We ran r2SCAN on Hf substituting for Ti in TiCu2Al (Fm-3m) (1 in 8) and found that its lattice parameter a is 6.005 Å, its average distance from the dopant site to its 8 nearest neighbors is 2.661 Å and its volumetric strain based on volume per atom is 1.209 %.
We ran r²SCAN+rVV10 on WV3SeTe7 (Cm) and found that its lattice parameter a is 6.174 Å, its cell length b is 3.564 Å and its cell parameter along the c axis is 27.60 Å.
We ran r2SCAN on Hf substituting for Sc in MgSc2Co (P4/mmm) (1 in 16) and found that its lattice parameter a is 3.198 Å, its cell parameter along the c axis is 7.723 Å, its average distance from the dopant site to its 4 nearest neighbors is 2.657 Å and its volumetric strain based on volume per atom is -0.175 %.
When MgPbSnSe3 (P3m1, trigonal) is calculated with HSE06, the lattice parameter a is 4.163 Å, the cell parameter along the c axis is 10.30 Å, the mass density is 6.302 g/cm^3, the mean distance to the closest neighbouring atom is 2.906 Å and the smallest interatomic separation is 2.798 Å.